[r2SCAN] Sn diffusion along the coincidence interface of Ir(111) with Ti-terminated TiN(111), matched at 16:13 surface cells, rotated by 13.9°, TiN strained by 0.8% and 0.8% (remark: this method missed its lab check; an idealized interface; metastable, as the host can rebuild around the defect): migration barrier of the pair of substitutional Sn and a vacancy on Ir sites (along [-101]) = 2.60 eV, migration barrier of the pair of substitutional Sn and a vacancy on Ir sites (along [1-21]) = 2.60 eV